| Crystal | Symmetry | Functional | CBM effective mass [m₀] | measured |
|---|---|---|---|---|
| zinc-blende AlAs | F-43m | WC | 0.31 | electron mass = 0.71 m_e (low temperature) |